SevenNet-0 (machine-learned potential) run on SnPbHf2O6 (R3m) finished: speed of sound (shear waves, polycrystal) = 2.385 km s⁻¹, θD^el = 324.6 K
PBEsol run on Ca2MgSbAs (Cmc2_1) finished: speed of sound (shear waves, polycrystal) = 2.755 km s⁻¹, θD^el = 304.9 K
PET-OMat-S (machine-learned potential) run on Co4HfNbSi4 (Cmmm) finished: speed of sound (shear waves, polycrystal) = 3.528 km s⁻¹, θD^el = 496.4 K
PBEsol run on BaVNiAs2 (I-4m2) finished: speed of sound (shear waves, polycrystal) = 2.430 km s⁻¹, θD^el = 295.7 K
PET-MAD-S 1.6 (machine-learned potential) run on Y6InAgZn4 (I4/mmm) finished: speed of sound (shear waves, polycrystal) = 2.292 km s⁻¹, θD^el = 265.7 K
PET-MAD-S 1.6 (machine-learned potential) run on CGe2Pb3Si2 (Cm) finished: speed of sound (shear waves, polycrystal) = 2.057 km s⁻¹, θD^el = 234.3 K
MACE-MPA-0 (machine-learned potential) run on MgIn3Sc4Ni2 (Amm2) finished: speed of sound (shear waves, polycrystal) = 2.200 km s⁻¹, θD^el = 269.1 K
r2SCAN run on InB4N5 (Imm2) finished: speed of sound (shear waves, polycrystal) = 6.482 km s⁻¹, θD^el = 1097 K
PBEsol run on AlIn3P3As (Pm) finished: speed of sound (shear waves, polycrystal) = 2.688 km s⁻¹, θD^el = 306.8 K
PBEsol run on Mg2Zn2STe3 (Pm) finished: speed of sound (shear waves, polycrystal) = 1.967 km s⁻¹, θD^el = 216.5 K
B3LYP+SOC run on Mg2Hg2Te3Se (Fmm2) finished: speed of sound (shear waves, polycrystal) = 1.659 km s⁻¹, θD^el = 170.4 K
rigid-ion Morse (force field) run on BaSr3Zn4O8 (Pm) finished: speed of sound (shear waves, polycrystal) = 2.615 km s⁻¹, θD^el = 358.6 K
PET-OMat-S (machine-learned potential) run on Mn6FeCoNi4 (I4/mmm) finished: speed of sound (shear waves, polycrystal) = 2.798 km s⁻¹, θD^el = 406.9 K
PBEsol run on SnZn3Se2STe (Cm) finished: speed of sound (shear waves, polycrystal) = 1.808 km s⁻¹, θD^el = 207.6 K
PBEsol run on Be2SiGeP3Sb (P1) finished: speed of sound (shear waves, polycrystal) = 3.959 km s⁻¹, θD^el = 492.6 K
MACE-MPA-0 (machine-learned potential) run on Ag3In2GaO6 (C2/m) finished: speed of sound (shear waves, polycrystal) = 2.346 km s⁻¹, θD^el = 322.2 K
SevenNet-0 (machine-learned potential) run on ordered Sr0.5Ca0.5O2 (P2/c) finished: speed of sound (shear waves, polycrystal) = 3.084 km s⁻¹, θD^el = 424.4 K
PET-OMat-S (machine-learned potential) run on Y2Fe4Si3Ge (Amm2) finished: speed of sound (shear waves, polycrystal) = 3.449 km s⁻¹, θD^el = 461.5 K
PBEsol run on Hf3VC4 (Pm-3m) finished: speed of sound (shear waves, polycrystal) = 4.070 km s⁻¹, θD^el = 594.2 K
SOGGA run on Cd2SnSiAs4 (I-4) finished: speed of sound (shear waves, polycrystal) = 2.228 km s⁻¹, θD^el = 252.0 K
PBEsol run on BaSrCoPdN (Imma) finished: speed of sound (shear waves, polycrystal) = 2.280 km s⁻¹, θD^el = 275.8 K
HSE06 run on La2Rh (Pnnm) finished: speed of sound (shear waves, polycrystal) = 1.581 km s⁻¹, θD^el = 164.1 K
PBEsol run on MgLa2SiO6 (C2/m) finished: speed of sound (shear waves, polycrystal) = 2.849 km s⁻¹, θD^el = 430.4 K
PBEsol run on TiSiO4 (titanium orthosilicate) (Cmmm) finished: speed of sound (shear waves, polycrystal) = 5.934 km s⁻¹, θD^el = 939.6 K